Computed values

Ca2IrAl (R3m) was studied in r²SCAN+rVV10, where its interband part of Im ε(ω) at a photon energy of 3 eV equals 6.8 and its interband part of Im ε(ω) at a photon energy of 5 eV equals 3.1.
CoNi (R$\bar{3}$m, no. 166) was studied in r2SCAN, where its interband part of Im ε(ω) at a photon energy of 0.5 eV equals 25, its interband part of Im ε(ω) at a photon energy of 0.75 eV equals 32, its interband part of Im ε(ω) at a photon energy of 1 eV equals 39, its interband part of Im ε(ω) at a photon energy of 1.25 eV equals 27, its interband part of Im ε(ω) at a photon energy of 1.5 eV equals 29 and its interband part of Im ε(ω) at a photon energy of 2 eV equals 21.